With DFT (r2SCAN), we obtain for Na2TaWO6 in R32 a shear modulus μ of 90 GPa and a modulus of elasticity in tension of 225 GPa.